| crystal | case | functional | remark | result |
|---|---|---|---|---|
| H-terminated Si(111) with one H per top-layer Si atom | etch step (*Si)GeI3 + H(g) → *Si• + GeHI3(g) (H• breaking the last Ge-Si back bond, from the Ge side), 1.15 nm^2 surface supercell | r2SCAN+rVV10 | not checked against measurements | pre-reaction adsorption energy, negative for a bound state -0.10 eV; reaction energy at infinite separation of both reactants and products -0.58 eV |
| hydroxylated low-cristobalite SiO₂(101) with 4.9 non-geminal silanols per nm² | etch step (*CH2)2(*O)SiF + H2O(g) → (*CH2)(*O)SiF(OH) + *CH3 (H2O breaking the Si-C back bond; CH2 in place of two of the site's O neighbours), 1.63 nm^2 surface supercell | ωB97M-V//r2SCAN+rVV10 with a CCSD(T) cluster correction | not checked against measurements | pre-reaction adsorption energy, negative for a bound state -0.54 eV; reaction energy relative to the separated reactants -0.58 eV |